{"compound": "trigonal SnSi₅C₆", "space_group": "P3m1, trigonal", "system": "neutral C vacancy (V_{C}) (site 2 of 6), 48-atom host supercell, chemical potentials taken from the elemental phases", "method": "PET-OMat-S (machine-learned potential)", "formation energy E_f [eV]": 3.58}